First-principles data

β-silicon nitride (P6_3/m, hexagonal), C_{N}-H_{i} complex, charge -1, spin 1/2, on the N site with 3 Si at a mean 1.74 Å, about Cs symmetry, nucleus: N with 3 Si at 1.71 to 1.74 Å, 1.74 Å from the atom with the most spin, mean of 2 alike, the lower in isotropic coupling's size of 2 such; r²SCAN on HSE06 geometries (remark: this charge is never the stable one); quadrupole coupling eQVzz/h of ¹⁴N -2.32 MHz; net spin on the atom (in its Voronoi cell) 0.041 electrons